DFT results

1. 4-atom W cluster on bare β-Si₃N₄(0001), lowest-energy structure found, unreacted with the surface: r2SCAN+rVV10 (remark: this method missed its lab check; rests on an intact structure that is metastable against reacting with the surface; the surface is metastable, as it has a lower form) fragmentation energy, N → 2 + 2 atoms, both fragments adsorbed -0.33 eV
2. ruthenium cluster (n = 4) on a monolayer WS₂ support, lowest-energy structure found, unreacted with the surface: DFT (PBEsol) (remark: the same calculation in r2SCAN+rVV10 missed its lab check; rests on an intact structure that is metastable against reacting with the surface) fragmentation energy, N → 2 + 2 atoms, both fragments adsorbed 3.04 eV
3. Ta4 cluster adsorbed on clean AlN(10-10), lowest-energy structure found, unreacted with the surface: DFT (PBEsol) (remark: the same calculation in r2SCAN+rVV10 missed its lab check; rests on an intact structure that is metastable against reacting with the surface; the flat form isn't level) fragmentation energy, N → 2 + 2 atoms, both fragments adsorbed 3.56 eV